Simulation summary

| formula | symmetry | system | functional | result |
|---|---|---|---|---|
| La1 Ni2 O5 Y1 | Pm | - | DFT-PBEsol | computed electronic band gap 0.73 eV |
| Cu<sub>3</sub>Si (tricopper silicide) | Pmmn | point defect Fe<sub>Cu</sub> (site 1 of 2), site fraction 1/24 | DFT (r2SCAN) | DOS within ~0.4 eV of E<sub>F</sub> 0.280 states/eV per atom; spin polarization ratio near the Fermi energy -7.97 %; total spin moment m<sub>s</sub> of the cell 2.383 μB; maximum site-projected spin moment 2.518 μB |